Relaxed structures from a DFT study of Rh(CH2CHCH2)3 adsorbed on Rh(211) precovered with 7.3 CO per nm²

They can include metastable forms and reference structures, such as a clean host or a free molecule. Learned potentials proposed many of the starting structures, and made any amorphous part.

A slab (C22H15O13Rh121), relaxed in rev-vdW-DF2 with the first 60 atoms held:
171
Lattice="13.4753 0 0 -2.6951 13.2031 0 0 0 30" pbc="T T F"
Rh 6.738 0 6
Rh -0.27 1.32 6
Rh 6.199 2.641 6
Rh -0.808 3.961 6
Rh 5.66 5.281 6
Rh -1.347 6.601 6
Rh 5.121 7.922 6
Rh -1.887 9.242 6
Rh 4.582 10.562 6
Rh -2.426 11.883 6
Rh 2.156 0.44 6.778
Rh 8.624 1.76 6.778
Rh 1.617 3.081 6.778
Rh 8.085 4.401 6.778
Rh 1.078 5.721 6.778
Rh 7.546 7.042 6.778
Rh 0.539 8.362 6.778
Rh 7.007 9.682 6.778
Rh 0 11.002 6.778
Rh 6.468 12.323 6.778
Rh 11.05 0.88 7.556
Rh 4.043 2.2 7.556
Rh 10.511 3.521 7.556
Rh 3.504 4.841 7.556
Rh 9.972 6.161 7.556
Rh 2.965 7.482 7.556
Rh 9.433 8.802 7.556
Rh 2.426 10.122 7.556
Rh 8.894 11.443 7.556
Rh 1.887 12.763 7.556
Rh 0 0 8.334
Rh 6.468 1.32 8.334
Rh -0.539 2.641 8.334
Rh 5.929 3.961 8.334
Rh -1.078 5.281 8.334
Rh 5.39 6.601 8.334
Rh -1.617 7.922 8.334
Rh 4.851 9.242 8.334
Rh -2.156 10.562 8.334
Rh 4.312 11.883 8.334
Rh 8.894 0.44 9.112
Rh 1.887 1.76 9.112
Rh 8.355 3.081 9.112
Rh 1.347 4.401 9.112
Rh 7.816 5.721 9.112
Rh 0.808 7.042 9.112
Rh 7.277 8.362 9.112
Rh 0.27 9.682 9.112
Rh 6.738 11.002 9.112
Rh -0.269 12.323 9.112
Rh 4.312 0.88 9.89
Rh 10.78 2.2 9.89
Rh 3.773 3.521 9.89
Rh 10.241 4.841 9.89
Rh 3.234 6.161 9.89
Rh 9.702 7.482 9.89
Rh 2.695 8.802 9.89
Rh 9.163 10.122 9.89
Rh 2.156 11.443 9.89
Rh 8.624 12.763 9.89
Rh 6.201 2.637 10.634
Rh 12.657 3.96 10.646
Rh 5.653 5.284 10.647
Rh 12.122 6.598 10.64
Rh 5.112 7.92 10.644
Rh 11.577 9.239 10.645
Rh 4.574 10.566 10.64
Rh 11.035 11.883 10.644
Rh 13.196 1.32 10.661
Rh 4.032 13.2 10.665
Rh 2.135 0.441 11.409
Rh 8.605 1.742 11.44
Rh 1.586 3.079 11.418
Rh 8.065 4.386 11.408
Rh 1.051 5.715 11.412
Rh 7.524 7.046 11.422
Rh 0.522 8.355 11.413
Rh 6.972 9.691 11.429
Rh -0.033 10.992 11.387
Rh 6.448 12.307 11.489
Rh 11.045 0.876 12.215
Rh 4.041 2.201 12.189
Rh 10.495 3.513 12.19
Rh 3.489 4.843 12.19
Rh 9.98 6.173 12.186
Rh 2.959 7.479 12.21
Rh 9.429 8.8 12.19
Rh 2.433 10.13 12.177
Rh 8.881 11.441 12.203
Rh 1.89 12.754 12.187
Rh 12.354 5.284 12.944
Rh 5.923 3.937 12.952
Rh 4.823 9.257 12.964
Rh 11.3 10.556 12.961
Rh 6.459 1.335 13.055
Rh 12.879 2.65 13.073
Rh 5.351 6.583 13.092
Rh 11.825 7.923 13.083
Rh 4.29 11.9 13.056
Rh 10.754 13.172 13.093
Rh 7.815 5.685 13.717
Rh 7.245 8.368 13.74
Rh 0.264 9.702 13.716
Rh -0.243 12.282 13.718
Rh 8.821 0.432 13.769
Rh 1.85 1.776 13.798
Rh 8.28 3.085 13.804
Rh 1.28 4.432 13.84
Rh 0.751 7.024 13.843
Rh 6.623 10.941 13.962
Rh 4.301 0.901 14.47
Rh 3.813 3.564 14.546
Rh 10.256 4.826 14.533
Rh 2.721 8.798 14.491
Rh 9.222 10.138 14.548
Rh 2.151 11.433 14.525
Rh 10.723 2.197 14.573
Rh 3.254 6.174 14.605
Rh 9.684 7.487 14.554
Rh 8.577 12.75 14.564
C 1.106 0.11 14.85
C 6.47 6.747 14.82
C 0.459 2.883 14.912
C -0.621 8.215 14.869
C 0.792 5.702 15.371
Rh 6.645 0.195 15.564
H 4.552 10.312 15.633
H 6.481 3.534 15.74
C 7.537 3.231 15.768
C 3.556 2.116 15.895
C 5.472 10.858 15.869
O 0.148 2.747 16.045
C 10.894 3.647 16.026
C 9.639 6.088 15.996
O 6.314 6.677 16.002
C 3.474 7.658 15.952
O -0.921 8.309 16.017
H 6.526 8.991 16.035
C 6.635 10.079 16.022
C 9.434 11.549 15.975
O -1.747 13.194 16.02
C 11.057 0.874 16.06
C 3.917 4.87 16.053
C 9.63 8.815 16.056
H 8.142 4.027 16.224
C 7.745 1.967 16.473
O 0.511 5.649 16.507
H 1.086 9.542 16.523
C 1.879 10.292 16.459
C 1.503 11.663 16.543
H 0.438 11.926 16.513
C 5.307 12.143 16.563
H 8.776 1.668 16.662
H 7.433 10.458 16.659
H 6.26 12.665 16.717
H 2.819 10.017 16.942
O 3.167 1.975 16.998
O 9.295 5.987 17.111
O 3.803 7.839 17.064
O 9.758 11.618 17.093
C 2.427 12.649 17.082
O 11.011 0.859 17.231
O 11.151 3.72 17.16
O 4.166 4.893 17.194
O 9.681 8.838 17.222
C 6.748 1.446 17.315
H 5.822 2.012 17.434
H 4.611 0.329 17.46
H 4.856 11.956 17.551
H 3.103 12.22 17.826
H 7.046 0.852 18.181
